DFT results

At the r²SCAN+rVV10 with HSE06 band edges level, Oᵢ in 3R-MoS₂ (R3m) (optimal growth conditions for doping, O at -1.84 eV on a chemical-potential scale where the pure element is 0) (remark: a lower state may be missing; not checked against measurements) shows a formation energy with Fermi level at valence band top (charge 0) of 1.63 eV and a formation energy with Fermi level in mid gap of 1.63 eV.

According to r²SCAN+rVV10 with HSE06 band edges, P_{Te} in alpha-As₂Te₃ (4i site, CN = 3 (As), d_avg = 2.80 Å, optimal growth limit for incorporation, with μ_P − μ_P(elemental) = 0 eV and μ_Te − μ_Te(elemental) = -0.01 eV) (remark: not checked against measurements) has a formation energy with Fermi level at valence band top (charge -1) of 1.05 eV and a formation energy with Fermi level in mid gap of 0.67 eV.

According to HSE06, vanadium at the W position in 2H-WSe₂ (P6₃/mmc) (μ_i = μ_i(pure element) for every species) (remark: not converged with the cell's size; a hybrid suits this metal reservoir poorly; not checked against measurements) has a formation energy with Fermi level at valence band top (charge 0) of -0.36 eV.

According to r²SCAN with HSE06 band edges, interstitial W in HfZrO4 (P-1) (an ordered alloy, in the growth that favours it most, with chemical potentials relative to the elements of 0 eV for W) (remark: a lower state may be missing; not checked against measurements) has a formation energy with Fermi level at valence band top (charge +3) of -4.02 eV, a formation energy with Fermi level at valence band top (charge +2) of -1.00 eV, a formation energy with Fermi level at valence band top (charge +1) of 2.79 eV, a formation energy with Fermi level at valence band top (charge 0) of 6.91 eV and a formation energy with Fermi level in mid gap of 4.05 eV.

At the r²SCAN with HSE06 band edges level, Al on Sr's site in cubic SrTiO3 (Pm-3m) (in the growth that favours it most, with chemical potentials relative to the elements of -1.8 eV for Al and -2.83 eV for Sr) (remark: not checked against measurements) shows a formation energy with Fermi level at valence band top (charge +1) of -1.22 eV and a formation energy with Fermi level in mid gap of 0.44 eV.

According to r²SCAN+rVV10 with HSE06 band edges, Ru on Sb's site in rhombohedral Sb2Te3 (R-3m) (in the growth that favours it most, with chemical potentials relative to the elements of -0.92 eV for Ru and -0.09 eV for Sb) (remark: an unsure finite-size correction; not checked against measurements) has a formation energy with Fermi level at valence band top (charge -1) of 1.41 eV and a formation energy with Fermi level in mid gap of 1.19 eV.

According to r²SCAN+rVV10 with HSE06 band edges, interstitial W in ZnTe (F-43m) (in the growth that favours it most, with chemical potentials relative to the elements of 0 eV for W) (remark: a lower state may be missing; not checked against measurements) has a formation energy with Fermi level at valence band top (charge +2) of 3.50 eV, a formation energy with Fermi level at valence band top (charge +1) of 4.29 eV, a formation energy with Fermi level at valence band top (charge 0) of 5.66 eV, a formation energy with Fermi level at valence band top (charge -1) of 8.09 eV, a formation energy with Fermi level at valence band top (charge -2) of 9.88 eV and a formation energy with Fermi level at valence band top (charge -3) of 12.46 eV.

According to r²SCAN with HSE06 band edges, Sb_{Si} in β-Si₃N₄ (under the most favourable growth conditions for the dopant, Δμ_Sb = 0 eV and Δμ_Si = -1.6 eV relative to the elemental phases) (remark: not converged with the cell's size; not checked against measurements) has a formation energy with Fermi level at valence band top (charge +1) of 2.33 eV, a formation energy with Fermi level at valence band top (charge 0) of 5.68 eV, a formation energy with Fermi level at valence band top (charge -1) of 8.07 eV, a formation energy with Fermi level at valence band top (charge -2) of 13.14 eV and a formation energy with Fermi level in mid gap of 5.19 eV.